Computed values

According to r2SCAN, Ti3Pd4Au (space group Pmma) has a N_3d(EF) of Ti in states/(eV·Ti atom) of 1.03, a N_4d(EF) of Pd in states/(eV·Pd atom) of 0.23 and a N_5d(EF) of Au in states/(eV·Au atom) of 0.11.

According to r2SCAN, Sn5La8Sb (space group I-4, #82) has a N_5d(EF) of La in states/(eV·La atom) of 1.29, a N_4f(EF) of La in states/(eV·La atom) of 0.080, a N_5s(EF) of Sn in states/(eV·Sn atom) of 0.010, a N_5p(EF) of Sn in states/(eV·Sn atom) of 0.11, a N_5s(EF) of Sb in states/(eV·Sb atom) of 0.010 and a N_5p(EF) of Sb in states/(eV·Sb atom) of 0.065.

According to r2SCAN, Ni2PdBi4 (space group C2/m) has a N_3d(EF) of Ni in states/(eV·Ni atom) of 0.40, a N_4d(EF) of Pd in states/(eV·Pd atom) of 0.27, a N_6s(EF) of Bi in states/(eV·Bi atom) of 0.039 and a N_6p(EF) of Bi in states/(eV·Bi atom) of 0.42.

At the r2SCAN level, SnRh3Mg2 (space group P-3m1, #164) shows a N_4d(EF) of Rh in states/(eV·Rh atom) of 0.34, a N_5s(EF) of Sn in states/(eV·Sn atom) of 0.030 and a N_5p(EF) of Sn in states/(eV·Sn atom) of 0.13.

According to r2SCAN, CsC6 (space group P63/mmc) has a N_2p(EF) of C in states/(eV·C atom) of 0.17.

At the r2SCAN level, IrAgZn2 (space group P4/mmm) shows a N_5d(EF) of Ir in states/(eV·Ir atom) of 0.41, a N_4d(EF) of Ag in states/(eV·Ag atom) of 0.036 and a N_3d(EF) of Zn in states/(eV·Zn atom) of 0.010.

According to r2SCAN, MnZr3Hf3Sb2 (space group P-62m, #189) has a N_5d(EF) of Hf in states/(eV·Hf atom) of 0.50, a N_4d(EF) of Zr in states/(eV·Zr atom) of 0.56, a N_3d(EF) of Mn in states/(eV·Mn atom) of 0.38, a N_5s(EF) of Sb in states/(eV·Sb atom) of 0.004 and a N_5p(EF) of Sb in states/(eV·Sb atom) of 0.044.

According to r2SCAN, CoTiB (space group P-62m, #189) has a N_3d(EF) of Ti in states/(eV·Ti atom) of 0.24, a N_3d(EF) of Co in states/(eV·Co atom) of 0.44 and a N_2p(EF) of B in states/(eV·B atom) of 0.090.